Calculated properties

- Mg3PtPd in Cmcm, (110) surface, 8.8 Å film: PBEsol density of states within about 0.2 eV of the Fermi level 0.336 states/eV per atom
- PdAg5Sn2 in P3m1: PBEsol volume 18.4 Å³ per atom
- LaFe3Ge2 in P63/mmc, neutral interstitial nitrogen atom, 36-atom host supercell: HSE06 (remark: doubtful) net spin moment of the cell 47.48 μB
- BaSr2FeO5, film, in (010) orientation,, with a thickness of about 12 Å, orientation given in the ordered crystal's own axes: HSE12 magnetic moment 0.44 μB per atom